DFT results

crystal, space group, system, observed, method, remark, result
Mo2Al intermetallic, P63/mmc, -, -, PBEsol, without LO-TO splitting, top zone-centre optical mode 391 cm^-1
strontium scandium niobium oxide (Sr2ScNbO6), C2/m, shear strain of +3.6% between the [001] and [010] directions, -, r²SCAN, -, static dielectric constant ε_0 40.3
Hf2GeN4, I-42d, under uniaxial strain of +2.4% in the [001] direction, -, r²SCAN, -, strain energy 5.329 meV/atom; uniaxial stress σ (positive in tension) 5.365 GPa
CdMg4S4Se, I-4m2, under biaxial strain of -3% in the (110) plane, -, DD-r2SCANH, -, computed energy gap 4.56 eV
Al2PSb, Cm, -, -, HSE06, -, heat of formation -0.46 eV per atom
Rb2PoI6, I4/m, -, -, vdW-DF, -, heat of formation -1.24 eV per atom
GaScIn2N4, Cmmm, -, -, PBEsol, -, cell volume per atom 11.5 Å^3/atom
Cd2Be2SeTe3, P3m1, -, -, PBEsol, -, CBM effective mass 0.13 mₑ
LaZnAl intermetallic, C2/m, lattice parameters set to LaNiAl values, -, LAK, "doubtful: a control may not isolate what it is meant to, or may not be quite as described", density of states within about 0.2 eV of the Fermi energy 0.355 states/eV per atom
NiAs-type SnCu, -, under biaxial strain of +2.4% in the (10-10) plane, "unstrained SnCu (NiAs type, P63/mmc): a = 4.198, c = 5.096 Å", r²SCAN, -, c-axis lattice parameter 5.133 Å; density ρ 7.957 g/cm³; mean nearest-neighbor separation 2.636 Å; d_min(Sn–first shell) 2.706 Å; d_max from Sn to its first coordination shell 2.716 Å; lattice strain perpendicular to the (10-10) planes -2.432 %
Rb3K3TeS2Se3, R3, -0.75% uniaxial strain along [1-100], -, r²SCAN, -, lowest zone-center optical phonon frequency (negative if imaginary) 43.92 cm^-1
Zn5S4Te, R3m, at 1.5 GPa, -, SevenNet-0+D3(BJ) (machine-learned potential), -, lowest zone-center optical phonon frequency (negative if imaginary) 24.77 cm^-1